First-principles data

- tetragonal BaMgZrSe$_{4}$ in No. 125, +2.4% biaxial strain parallel to (001), zero out-of-plane strain: DFT-r2SCAN average nearest-neighbour interatomic distance 2.694 Å, min. Mg–1NN distance 2.635 Å, first-shell Mg bond distance (max.) 2.635 Å